| formula | system | functional | remark | ground-state partial charge on O from Bader analysis [e] | final-state partial charge on O from Bader analysis, including the charge of the core hole [e] | initial-state O 1s CLS range over like atoms (max − min) [eV] |
|---|---|---|---|---|---|---|
| amorphous HfO2 with 6.7 OH per nm² | surface O atom (bonded to H and Hf, and to Si of the adsorbate; donating an H bond to Cl; 0.1 Å below the adsorbate-free surface's top heavy atom; one of 2 alike) beside intact adsorbed Si2Cl6, coverage 0.84 per nm² | r²SCAN on r²SCAN+rVV10 geometries | one small patch, and a learned potential made the glass; at best metastable, as a reacted form is lower | -1.43 | -0.89 | 0.27 |